DFT results

GaS, 2D slab
functional: PBE0@PBE
EA: 3.18 eV

BiTeCl, 2D slab, +1.6% uniaxial strain along the shortest lattice vector, other dimensions fixed
functional: PBE+D3
remark: doubtful
EA: 4.26 eV

PbTe, 2D slab
functional: WC
EA: 4.27 eV

Sb2STe2, sheet, +2.25% biaxial strain in its plane
functional: HSE06@PBE
remark: doubtful: the k-points may have missed a band edge, or a crossing of bands
EA: 4.84 eV

MoW3S2Se6, 2D slab, isotropic in-plane strain of -3%
functional: PBE
remark: doubtful
EA: 3.48 eV

WMoSe4, 2D slab
functional: rSCAN
EA: 3.78 eV

Ga2Sb2S3Te3, 2D slab
functional: PBEsol
remark: doubtful
EA: 4.56 eV

MnI2, 2D slab
functional: PBEsol
remark: not the ground state
EA: 4.40 eV

Zr3SnS8, 2D slab
functional: r2SCAN
EA: 6.47 eV

Sb2Se3, 2D slab, same cell size and shape as Sb2S3
functional: PBEsol
EA: 4.08 eV

BiAsSe2Te, 2D slab
functional: revPBE+D3(BJ)
remark: doubtful
EA: 4.54 eV

BiSbSeTe2, sheet
functional: r2SCAN
remark: doubtful
EA: 4.53 eV

ZnSc2Se4, sheet
functional: PBE
EA: 4.36 eV

BP, sheet
functional: PBEsol
EA: 4.30 eV

CrMoO6, 2D slab, isotropic in-plane strain of +0.5%
functional: LDA+U
remark: doubtful
EA: 7.73 eV

Sn2AsPCl2, 2D slab
functional: PBEsol
remark: doubtful
EA: 4.21 eV

Cd2SSe, 2D slab
functional: PBE
remark: doubtful
EA: 4.48 eV

WS2, sheet, +0.75% biaxial strain in its plane
functional: PBEsol
EA: 3.94 eV

MoSeTe, 2D slab
functional: PBEsol
remark: doubtful
EA: 4.15 eV

WSe2, 2D slab, same cell size and shape as WS2
functional: PBE
EA: 3.50 eV

ZnSn2O3, sheet
functional: r2SCAN
EA: 2.83 eV

SnCdSe2, 2D slab
functional: HSE06@PBE
remark: doubtful
EA: 3.79 eV

InGaSSe, 2D slab
functional: PBEsol
remark: doubtful
EA: 4.32 eV

GeSe, 2D slab, isotropic in-plane strain of -2%
functional: PBE
EA: 3.40 eV

Hf2TeSeS2, 2D slab, isotropic in-plane strain of +1.5%
functional: HSE06@PBE
EA: 4.48 eV

Zr2Sn2TeS3Se4, 2D slab
functional: PBE
remark: doubtful
EA: 5.67 eV

GeBiSbS4, 2D slab, isotropic in-plane strain of +1.6%
functional: LAK
remark: doubtful
EA: 5.94 eV

InGaSe2, sheet
functional: PBEsol
remark: doubtful
EA: 4.39 eV

BiSbTe3, 2D slab
functional: r2SCAN
EA: 4.20 eV

La2OSe2, sheet
functional: optB88-vdW
EA: 4.77 eV

Mo2SeS3, 2D slab, uniaxial strain of +1.2% parallel to the shortest primitive vector
functional: PBEsol
remark: doubtful
EA: 3.91 eV

HfS2, 2D slab, +4% uniaxial strain along the shortest lattice vector, other dimensions fixed
functional: PBEsol
EA: 5.10 eV